DFT results

With r2SCAN with HSE06's shift, we obtain for amorphous Si70Ba20La10 oxynitride with 16% N (remark: a learned potential made the glass) a refractive index at 633 nm of 1.718. Calculations on amorphous 62.5ZnO-33.3SnO₂-4.2Al₂O₃ (mol%) with r2SCAN with HSE06's shift (remark: a learned potential made the glass) yield a refractive index at 633 nm of 2.011. Calculations on amorphous B49N30Si14O7 at 2.915 g/cm³ with r2SCAN with HSE06's shift (remark: a learned potential made the glass; this method failed a lab check: refractive index) yield a refractive index at 633 nm of 2.795. With r2SCAN with HSE06's shift, we obtain for amorphous B₄₁N₃₀H₂₉ (2.492 g/cm3) (remark: a learned potential made the glass; this method failed a lab check: refractive index) a refractive index at 633 nm of 2.331.